C_O near the a-SiO2/a-InGaZnO4 interface (model 2), 6.6 Å into the amorphous InGaZnO4 from interface 1 by HSE06 hybrid DFT (remark: one site in one model; one charge is only metastable; the glass itself may hold the carrier; includes a wider rearrangement of the stack; an unsure charge correction; this method missed its lab check) => transition level above valence band of amorphous InGaZnO4 (+6/+4) 2.63 eV